DFT results

An O atom (neighbours Ga at 1.94 Å (which has 6 O), Ga at 1.96 Å (5 O), Ga at 1.97 Å (5 O), Zn at 2.25 Å (4 O); 3.95 Å from the defect) at interstitial H (charge -1; as H on metal; nearest metals Ga at 1.7 Å, Zn at 1.7 Å, Ga at 3.0 Å, In at 3.3 Å and Ga at 3.4 Å) in a-InGaZnO$_4$ was studied in r2SCAN ΔSCF (remark: not checked against measurements; a learned potential made the glass; the structure isn't a minimum in HSE06; usually not the lowest form at this charge; without the cell's charged background, about 0.2 eV higher per unit of positive charge), where its core-level O 1s binding-energy shift (relative to its element's mean in the defect-free film) equals -0.01 eV.